First-principles data

Q: What does ωB97M-V//r2SCAN+rVV10 give for imidazole adsorbed on Si(100)-(2×1), with one H on each dimer atom (coverage 0.85 per nm², intact) (remark: not checked against measurements)?
A: The adsorption energy (negative if bound) is -0.35 eV.

Task: estimate the RPBE-D3//r2SCAN+rVV10 result for Mo(NMe2)4 adsorbed on hydroxylated monoclinic HfO2(-111), with 2.3 terminal OH and 2.3 bridging OH per nm² (coverage 0.76 per nm², intact) (remark: not checked against measurements; its spin isn't that in which it was relaxed; not fully relaxed).
Answer: adsorption energy (negative if bound) -1.15 eV

Q: What does rev-vdW-DF2//r2SCAN+rVV10 give for the Hacac(enol)/clean MgO(100) adsorption system (coverage 0.71 per nm², intact) (remark: at best metastable, as a reacted form is lower in r2SCAN+rVV10)?
A: The adsorption energy (negative if bound) is -0.75 eV.

Q: What does rev-vdW-DF2 give for PF$_3$* on Ru(0001) (remark: this method missed its lab check)?
A: The adsorption energy E$_{ads}$ (negative = bound) is -1.81 eV and the formation energy relative to HF(g), PH$_3$(g) and H$_2$(g) is -3.21 eV.